When BeZnHg3Te5 [Pm] (-3% equibiaxial strain in (001)) is calculated with DFT-r2SCAN, the strain energy E$_s$ is 14.56 meV atom⁻¹ and the mean biaxial stress (tension positive) is -2.500 GPa.
We ran MS-B86bl on ZrSnSi$_2$O$_8$ [I$\bar{4}$, No. 82] (+3% biaxial strain in the (001) plane) and found that its strain energy E$_s$ is 22.06 meV atom⁻¹ and its mean biaxial stress (tension positive) is 11.77 GPa.